According to MS2, Al4S2TeSe3 (P1) (remark: doubtful: it includes the strain energy of another functional's geometry) has an energy of mixing from Al2SSe2 and Al2STe2 in the Imm2 structure of 10.28 meV/atom.